Calculated properties

Formula & Symmetry & Case & Method & Result \\
\hline
MnFe$_{3}$Ni$_{3}$ intermetallic & No. 160 & Pt$_\text{Ni}$ (site 1 of 3), doped with 8.33% platinum & r2SCAN & unit-cell edge length a 2.566 Å; cell length c 43.76 Å; average distance from the impurity site to the 12 nearest atoms 2.563 Å; relative variation of the volume per atom 1.759 % \\
BaLa$_{2}$O$_{4}$ (barium lanthanum oxide) & No. 63 & P$_\text{O}$ (next to 2 Ba and 2 La), doped with 6.25% phosphorus & r2SCAN & unit-cell edge length a 3.618 Å; unit cell dimension b 12.17 Å; cell length c 12.27 Å; average distance from the impurity site to the 4 nearest atoms 2.979 Å; relative variation of the volume per atom 4.850 % \\
Ca2Mg3Ir & P63/mmc & Na substituting for Ca, 1 in 12 & r2SCAN & unit-cell edge length a 5.946 Å; cell length c 9.101 Å; average distance from the impurity site to the 16 nearest atoms 3.488 Å; relative variation of the volume per atom -0.180 % \\
Cd$_{6}$Se$_{5}$Te & No. 25 & - & r2SCAN & unit-cell edge length a 4.391 Å; unit cell dimension b 13.18 Å; cell length c 6.188 Å \\
SnSi$_{2}$ (tin silicide) & No. 10 & Al$_\text{Si}$ (site 2 of 4), 1 out of 16 & r2SCAN & unit-cell edge length a 7.167 Å; unit cell dimension b 4.121 Å; cell length c 10.10 Å; average distance from the impurity site to the 4 nearest atoms 2.518 Å; relative variation of the volume per atom 0.870 % \\
Fe$_{5}$Ge$_{3}$ (iron germanide) & No. 15 & Mo$_\text{Fe}$ (site 1 of 3), 1 out of 20 & r2SCAN & unit-cell edge length a 10.90 Å; unit cell dimension b 6.930 Å; cell length c 6.432 Å; average distance from the impurity site to the 12 nearest atoms 2.666 Å; relative variation of the volume per atom 1.258 % \\
BaPd$_{6}$Sb$_{4}$ (barium palladium antimonide) & No. 187 & Ge$_\text{Sb}$ (9-fold site), 1 out of 12 & r2SCAN & unit-cell edge length a 7.684 Å; cell length c 4.320 Å; average distance from the impurity site to the 9 nearest atoms 2.620 Å; relative variation of the volume per atom -1.292 % \\
YAlI (yttrium aluminum iodide) & No. 12 & - & rev-vdW-DF2 & unit-cell edge length a 7.369 Å; unit cell dimension b 4.256 Å; cell length c 11.32 Å; mass density 4.542 g cm⁻³; mean nearest-neighbour distance 2.896 Å; average distance from Al to its 3 nearest neighbors 2.493 Å \\
MgCd$_{2}$STe$_{2}$ & No. 8 & - & HSE06 & unit-cell edge length a 16.41 Å; unit cell dimension b 4.465 Å; cell length c 10.62 Å \\
NbMoSe$_{2}$Te$_{2}$ & No. 187 & Br$_\text{Te}$, 1 out of 8 & r2SCAN+rVV10 & unit-cell edge length a 3.489 Å; cell length c 13.29 Å; average distance from the impurity site to the 3 nearest atoms 2.600 Å; relative variation of the volume per atom -2.149 % \\
Fe$_{3}$Al$_{4}$ intermetallic & No. 12 & Sn$_\text{Al}$ (10-fold site), doped with 8.33% tin & PBEsol & unit-cell edge length a 9.991 Å; unit cell dimension b 7.502 Å; cell length c 7.758 Å; average distance from the impurity site to the 10 nearest atoms 2.757 Å; relative variation of the volume per atom 2.112 % \\
MgHg$_{2}$Zn$_{5}$S$_{8}$ (magnesium mercury zinc sulfide) & No. 156 & Sb$_\text{Zn}$ (site 4 of 5), 1 out of 15 & r2SCAN & unit-cell edge length a 3.936 Å; cell length c 26.09 Å; average distance from the impurity site to the 4 nearest atoms 2.754 Å; relative variation of the volume per atom 2.072 % \\